Compound, Symmetry, System, Method, Remark, Static ε_r, lab value
KScTeSe, P1, -, DFT (r2SCAN), -, 14.4, -
Zn3Zr2TiN6, P31m, -, r²SCAN+D3(BJ)-ATM, -, 52.6, -
orthorhombic calcium metagermanate perovskite, -, under uniaxial strain of +1% in the [001] direction, r²SCAN+D3(BJ), -, 17.9, "CaGeO3 (perovskite, Pnma): static permittivity 25 (approximate, decompressed high-pressure phase, infrared reflectivity)"
hexagonal dilithium peroxide, -, shear strain of +3% between the [0001] and [11-20] directions, DFT (PBEsol), -, 9.5, -
Al6P5As, C222, -, DFT (PBEsol), -, 10.7, -
silver thioaluminate, P-4m2, pressure: 0.5 GPa, DFT (PBEsol), -, 8.3, -
BeMg3Te4, P-43m, -, DFT (PBEsol), -, 8.4, -
Sr2ZnO3, Pnma, "biaxially strained by +2% in the (100) plane, cell otherwise fixed", DFT (r2SCAN), -, 14.8, -
B4AsP3, P-43m, -, AM05, doubtful, 9.6, -
BaCa2Se2S, Imm2, -, DFT (r2SCAN), -, 18.4, -
CsRbK2Cl4, P2/m, -, DFT (PBEsol), -, 5.7, -
SrBiPO6, P312, using the BaBiPO6 cell parameters, DFT (r2SCAN), -, 14.2, -
K4SeSO6, P3m1, -, DFT (r2SCAN), -, 8.2, -
BeZn2CdSeTe3, Pm, pressure: 2 GPa, DFT (r2SCAN), -, 9.7, -
Rb4SSe, P4/mmm, -0.5% biaxial strain parallel to (001), DFT (r2SCAN), -, 5.8, -
Sr2SiGeN4, I-4, -, DFT (r2SCAN), -, 14.1, -
SrNiF6, R-3m, -, DFT (r2SCAN), doubtful: two programs disagree under PBEsol, 9.3, -
K2ThSnS4, P2/m, -, DFT (PBEsol), -, 22.0, -
SrCa5As3At3, Cm, at 6 GPa, DFT (PBEsol), -, 11.7, -
potassium diiodoaurate(I), P63/mmc, -, DFT (PBEsol), -, 4.1, -
CaF2, Fm-3m, +1% uniaxial strain along [110], r²SCAN+D4, -, 7.2, "unstrained CaF2 (fluorite, Fm-3m): static permittivity 6.8"
SrSe3, P-421m, -, DFT (PBEsol), doubtful, 20.8, -
BaSb2B2O7, R32, -, DFT (r2SCAN), -, 13.5, -
LiNbO3-type ZnSnO3, R3c, +1.5% uniaxial strain along [1-100], DFT (r2SCAN), -, 16.3, -
Na3Ag2AuF6, C2/m, +1.6% biaxial strain in the (001) plane, DFT (PBEsol), -, 5.8, -
BeHg3S4, P-43m, -, DFT (PBEsol), doubtful, 18.3, -
Li2GeMoN4, I-4, -, DFT (PBEsol), -, 13.2, -
Mg2SiGeP3Bi, P1, -, DFT (r2SCAN), doubtful, 12.9, -
GaAsO4, Cmmm, -, DFT (PBEsol), doubtful, 16.5, -
Al2PAs, R-3m, -, DFT (PBEsol), doubtful, 14.4, -
thallium(I) astatide, Fm-3m, -, SOGGA, doubtful, 19.6, -
La6N2O2Se3S, Cm, -, DFT (PBEsol), -, 20.2, -